Q: What does r2SCAN give for (111) cleavage with O occupying interstitial sites on the fracture plane in Al (Fm-3m) (oxygen sheet concentration 3.63/nm², equivalent to 1 in every 4 primitive planar cells, neutral supercell, split at an interlayer distance of 2.30 Å and then relaxed, O on the exposed face)?
A: The work function (of the face with O) is 4.0 eV.

Task: estimate the PBE0-D3(BJ)/SMD//B3LYP-D4 with no outer waters result for the aqueous conversion of [Mn(C2H3N3)(H2O)5]²⁺ (octahedral, sextet, ligand bound by 1 ring N, protonated at ring N) to [Mn(C2H3N3)(H2O)6]²⁺ (pentagonal bipyramidal, sextet, ligand bound by 1 ring N, protonated at ring N) (balanced by liquid water; ligand, in any protonation state: 1,2,4-triazole) (remark: not checked against measurements).
Answer: standard Gibbs energy change at 25 °C 26.8 kJ/mol

Task: estimate the rev-vdW-DF2 result for an adlayer of Cp on Al-terminated γ-TiAl(110) (periodic surface cell of 1.37 square nanometres) (remark: not checked against measurements; the surface itself rearranges).
Answer: mean formation energy per adsorbate (5.1 per nm², against CH4(g) and H2(g)) 5.93 eV

Q: What does LAK on r2SCAN geometries give for a Ga atom (bonded to 5 O; 3.88 Å from the defect) at an O vacancy (charge 0; the missing O was bonded to 2 In and 1 Zn; nearest metals In at 2.0 Å, Zn at 2.1 Å, In at 2.6 Å, In at 2.7 Å and Ga at 3.4 Å) in amorphous In-Ga-Zn-O (In:Ga:Zn = 3:1:1) (remark: such values missed their lab check; a learned potential made the glass; it may ionize in a larger cell)?
A: The quadrupole coupling C_Q of ⁷¹Ga is 14.9 MHz.

Q: What does scalar-relativistic LDA give for the helium–xenon neutral-atom pair in isolation (collision: head-on, energy: CM frame, electronic state: lowest found) (remark: the same calculation in r2SCAN missed its lab check on noble gases' repulsion below 80 eV)?
A: The distance of closest approach (at 1 eV) is 2.085 Å, the distance of closest approach (at 3 eV) is 1.768 Å, the distance of closest approach (at 10 eV) is 1.381 Å, the distance of closest approach (at 30 eV) is 1.021 Å, the distance of closest approach (at 100 eV) is 0.714 Å and the distance of closest approach (at 300 eV) is 0.4834 Å.

Q: What does HSE06 on r2SCAN geometries give for an O atom (bonded to 3 In; 3.66 Å from the defect) at an O vacancy holding two H (charge 0; as two H on metals; the missing O was bonded to 2 In and 2 Zn; nearest metals In at 2.1 Å, Zn at 2.2 Å, Zn at 2.3 Å, In at 2.3 Å and Zn at 3.3 Å) in amorphous In-Zn oxide (In:Zn = 2:1) (remark: such values missed their lab check; a learned potential made the glass)?
A: The quadrupole coupling C_Q of ¹⁷O is 4.22 MHz.

Task: estimate the LAK on r2SCAN geometries result for an O atom (bonded to 1 In, 1 Ga and 1 Zn; 3.90 Å from the defect) at interstitial H (charge +1; as a hydroxyl; nearest metals Ga at 2.4 Å, Ga at 2.6 Å, In at 2.7 Å, In at 2.8 Å and In at 2.8 Å) in a-InGaZnO4 (remark: such values missed their lab check; a learned potential made the glass).
Answer: quadrupole coupling C_Q of ¹⁷O -5.28 MHz

Task: estimate the rev-vdW-DF2 result for a 2-atom Ir cluster on a free monolayer of MoS2, with one top S in 16 missing (unreacted with the surface) (remark: the same calculation in r2SCAN+rVV10 missed its lab check; only one of the forms has an atom in the vacancy).
Answer: energy of the heaped or upright form less the flat-lying form 3.19 eV

Q: What does LAK ΔSCF on r2SCAN geometries give for an N atom (bonded to 1 N at 1.34 Å and 3 Ti at 1.95 to 2.03 Å; 2.7 Å from the defect's centre; in the electrode's outer plane) at interstitial O (2.3 Å into the electrode from the electrode's outer plane) in a stack of a-HfO2 between two TiN(001) contacts (5.2 extra O/nm²) (remark: atoms' shifts narrowly missed their lab check; one small model of the interface; the stack has a lower, rebuilt form; includes a wider rearrangement of the stack)?
A: The core-level N 1s binding-energy shift (relative to the same atom without the defect) is 1.01 eV.

Q: What does ωB97M-V//ωB97X-D3(BJ) give for the gas-phase dissociative electron attachment e⁻ + HfCl4(PMe3) → HfCl3(PMe3)⁻ + Cl (remark: not checked against measurements; a ground state's spin is unsure)?
A: The thermochemical threshold energy at 0 K is 4.40 eV.

Q: What does r2SCAN+rVV10 give for o-HfO2 (Pca2₁, polar) ((101)-oriented film, 0% biaxial strain)?
A: The effective coordination number of Hf is 6.8, the mean bond length of Hf is 2.132 Å, the effective coordination number of O is 3.4 and the mean bond length of O is 2.131 Å.

Q: What does PBE0-D3(BJ)//ωB97X-D3(BJ) give for the gas-phase ion-pair formation e⁻ + SiCl2(OMe) → SiCl2⁻ + OCH3⁺ (rearranged) + e⁻ (remark: not checked against measurements)?
A: The thermochemical threshold energy at 0 K is 9.06 eV.